C on Si's site near the interface of nitrided SiO2 on the polar faces of 4H-SiC, 0.7 Å inside 4H-SiC at interface 1 with nitrided SiO2 (Si face, (0001)) by hybrid DFT (HSE06) (remark: one site in one model; a metastable level; this method missed its lab check) -> Fermi level above the 4H-SiC VBM at which charge states 0 and -1 have equal formation energy 3.12 eV, Fermi level above the 4H-SiC VBM at which charge states -1 and -2 have equal formation energy 3.11 eV